Within GAM, Al substituting for Mg in Mg2Sc2Ir4B (space group I4/mmm) (1 in 8) is found to have an average DOS within approximately ±0.4 eV of the Fermi level of 0.308 states/eV per atom.

A sulfur-on-oxygen substitution in La3GaO (space group R-3m, no. 166) (1 in 7) was studied in PBEsol, where its average DOS within approximately ±0.4 eV of the Fermi level equals 0.713 states/eV per atom.

Co2Sb2TeS (space group P21, no. 4) was studied in PBEsol (remark: doubtful: the average over energy may be far from the value at the Fermi level itself, and can even change the other way), where its average DOS within approximately ±0.4 eV of the Fermi level equals 0.362 states/eV per atom.

ordered Sr0.25Ca0.75Cu (space group P3m1, no. 156) was studied in HSE06, where its average DOS within approximately ±0.4 eV of the Fermi level equals 0.504 states/eV per atom.